baddeleyite-type hafnium oxide, complex formed by substitutional carbon on the oxygen site and substitutional carbon on the oxygen site, in its lowest form at each charge
functional: DD-r²SCAN
remark: not checked against measurements
trap level E<sub>t</sub> − E<sub>v</sub> (2+/+): 3.97 eV
∂(ε(+2/+1) − E<sub>VBM</sub>)/∂P: -4 meV/GPa
linear pressure coefficient of E<sub>CBM</sub> − ε(+2/+1): 12 meV/GPa